compound & space group & system & functional & remark & isotropic component of the aluminum-27 hyperfine interaction [MHz] & axial hyperfine coupling constant b of ²⁷Al with A∥ = a + 2b [MHz] \\
\hline
w-AlN & - & C_N-V_Al pair, charge -1, spin 1/2, about Cs symmetry, nucleus: Al with 3 N at 1.87 to 1.92 Å and 1 C at 1.94 Å, 3.12 Å from the atom with the most spin & HSE06 hybrid DFT & this charge is never the stable one; the isotropic part lacks core polarization & 3.63 & -0.47 \\
alpha-Al2O3 & R-3c & As on O's site, charge 0, spin 1/2, about C2 symmetry, nucleus: Al with 5 O at 1.76 to 2.17 Å and 1 As at 2.15 Å, 2.15 Å from the atom with the most spin, mean of 2 alike & HSE06 hybrid DFT & the isotropic part lacks core polarization & -24.7 & 1.03 \\